Simulation summary

Calculations on CdHgTe2 [P-4m2] with HSE06 hybrid DFT (remark: doubtful: it includes the strain energy of another functional's geometry) yield an energy of mixing from CdTe and HgTe in the F-43m structure of 4.492 meV/atom.
With RPBE, we obtain for CdHg₃Te₄ [P4̄3m, cubic] an energy of mixing from CdTe and HgTe in the F-43m structure of 3.276 meV/atom.
With DFT (PBE), we obtain for Cd₃HgTe₄ [P4̄3m, cubic] an energy of mixing from CdTe and HgTe in the F-43m structure of 3.420 meV/atom.